{"formula": "CaNiSi", "sg": "C2/m", "xc": "r2SCAN", "reflectance (450 nm) [%]": 41, "reflectance (550 nm) [%]": 48, "reflectance (633 nm) [%]": 52, "reflectance (650 nm) [%]": 53}